When the (111) surface of L12 Fe3Pd (space group Pm-3m) (6.4 Å film) is calculated with DFT-PBEsol, the density of states within about 0.2 eV of the Fermi level is 1.299 states/eV per atom, the spin polarisation near the Fermi level is -66.43 % and the largest spin moment on one atom is 2.798 μB.

When the (010) surface plane of monoclinic Sn<sub>5</sub>Sb (tin antimonide) (space group Cm, monoclinic) (9.1 Å thin film) is calculated with rev-vdW-DF2 (remark: doubtful), the density of states within about 0.2 eV of the Fermi level is 0.498 states/eV per atom.

When the (10-10) surface plane of rhombohedral Hf<sub>2</sub>CO (space group R-3m, rhombohedral) (5.6 Å thin film) is calculated with DFT-PBEsol, the density of states within about 0.2 eV of the Fermi level is 0.475 states/eV per atom.

When the (101) surface plane of tetragonal intermetallic Ir<sub>2</sub>Cu (space group I4/mcm, tetragonal) (8.8 Å thin film) is calculated with RPBE, the density of states within about 0.2 eV of the Fermi level is 1.086 states/eV per atom.